Simulation summary

Compound	System	Theory	Remark	lg of the substrate-to-substrate uptake rate ratio, W(110) divided by Si$_{3}$N$_{4}$, T = 150 °C	lg of the substrate-to-substrate uptake rate ratio, W(110) divided by Si$_{3}$N$_{4}$, T = 250 °C	lg of the substrate-to-substrate uptake rate ratio, W(110) divided by Si$_{3}$N$_{4}$, T = 350 °C
adsorbate-free W(110) against non-crystalline Si$_{3}$N$_{4}$ with 4.3 NH$_{2}$ and 4.3 NH per square nanometre	initial uptake of tetrakis(tert-butoxo)hafnium with no inhibitor, precursor gas at 10 Pa	transition-state theory on r2SCAN+rVV10 (no better than guessing on published processes)	this method missed its lab check on sticking probabilities; first steps on ideal surfaces, not a film's selectivity; one patch of a glass that a learned potential made; the slab has a lower form; this approach missed its lab check on selectivity; uptake on W(110) may be too high	0.0	1.4	2.8